Calculated properties

- Sc2HfB6 (space group No. 191): r²SCAN enthalpy of formation -0.98 eV atom⁻¹
- Zr4InC2S (space group No. 187), neutral vacant C site, 32-atom cell, chemical potentials of the pure elements: r2SCAN+SOC (remark: doubtful: it includes the strain energy of another functional's geometry) energy of formation 3.55 eV
- Mg2Zn3Al2 (space group No. 12), (110) surface plane, 11.1 Å thick layer: HSE12 DOS within ~0.2 eV of EF 0.282 states/eV per atom
- silicon(II) sulfide, neutral S-on-Si antisite defect in a sheet, 48-site supercell: r²SCAN separation of the outermost nuclei along the surface normal 4.699 angstrom, average nearest-neighbor outward relaxation at the defect site 0.295 angstrom, largest displacement of a host atom 0.608 angstrom
- La2Pd3Ga4Sn (space group P-4m2), neutral Ga interstitial, 30-atom cell, from the pure elements: PET-OMat-S (machine-learned potential) energy of formation 0.93 eV
- Sc2RuPd (space group No. 123), (110) surface plane, 6.8 Å thick layer: r2SCAN+SOC surface energy 1.86 J m⁻²
- ScZr4Ru5 (space group P4/mmm), (110) surface, 6.8 Å film: vdW-DF-cx E_vac − EF 4.02 eV
- Ca2ZrPd9 (space group No. 123), neutral vacant Pd site (site 2 of 4), 24-atom cell, chemical potentials of the pure elements: r²SCAN energy of formation 0.93 eV